{"formula": "amorphous InGaZnO4", "case": "Zn atom (bonded to 4 O; 2.94 Å from the defect) at an O vacancy holding one H (charge +1; as H on metal; the missing O was bonded to 1 In, 1 Ga and 1 Zn; nearest metals Ga at 2.0 Å, Zn at 2.0 Å, In at 2.5 Å, Zn at 3.2 Å and In at 3.4 Å)", "xc": "LAK on r2SCAN geometries", "remark": "such values missed their lab check; a learned potential made the glass; the sign means little, as η is near 1", "⁶⁷Zn C_Q [MHz]": -20.2}